Calculated properties

Sr₆Ca₆SnSi₅ (space group P6̄), (0001)-plane biaxial strain: -1.5% by PET-MAD-S 1.6+D3(BJ) (machine-learned potential) -> volume 29.8 Å³/atom
Fe₅PdPt₆ (space group Immm) by SevenNet-l3i5 (machine-learned potential) -> formation energy -0.25 eV/atom
CClF₃ (space group Cmc2₁) by HSE06+D3 -> longest distance from F to its first shell of neighbours 1.334 Å
σ-Ta₂Al, uniaxial strain ε = +1% along [100] by DFT (r2SCAN) -> density of states within about 0.4 eV of the Fermi level 0.579 states/eV per atom, energy relative to the unstrained cell 1.477 meV/atom, uniaxial stress, positive in tension 2.852 GPa
In3Ga2BP6 (space group P3m1) by DFT (r2SCAN) -> calculated smallest direct gap 0.152 eV
tetragonal perovskite SrSnO₃, P = 3 GPa by DFT (r2SCAN) -> lattice constant a 5.648 Å, lattice constant c 8.201 Å, density 6.457 g/cm³, mean distance to the nearest neighbour 2.152 Å, mean distance from the Sn site to its 6 nearest neighbours 2.045 Å [observed: SrSnO3 (orthorhombic, Pnma) at ambient pressure: density = 6.56 g/cm³ (powder, X-ray density)]
ordered CdSi₀.₅Ge₀.₅P₁.₅Sb₀.₅ (space group P1) by DFT (r2SCAN) -> calculated band gap 0.99 eV
Ne (space group Im3̄m) by GLLB-SC -> calculated band gap 21.64 eV [observed: Ne (solid): band gap = 21.7 eV (direct)]
Sr₂HfAsO₆ (space group P2₁/c) by MACE-MPA-0 (machine-learned potential) -> lowest optical phonon at the zone centre (negative if imaginary) -93.33 cm⁻¹
PbMgSe₂ (space group Pmmn) by r2SCAN+rVV10 -> reflectance at 589 nm 33.60 %, refractive index at 193 nm 1.594, extinction coefficient at 193 nm 1.569
V₃Ta₅ (space group P4/mmm), (001)-plane biaxial strain: +1% by PET-OMat-S (machine-learned potential) -> energy relative to the unstrained cell 1.717 meV/atom, mean in-plane stress, positive in tension 1.670 GPa
Ta₂C (space group I4/mcm) by MS1 -> density of states within about 0.2 eV of the Fermi level 0.407 states/eV per atom